First-principles data

Crystal	Symmetry	Functional	Remark	E_mix (ref. K2PdSe2 and K2PdTe2, both Immm) [meV atom⁻¹]
K4 Pd2 Se1 Te3	No. 8	WC	doubtful: it includes the strain energy of another functional's geometry	9.310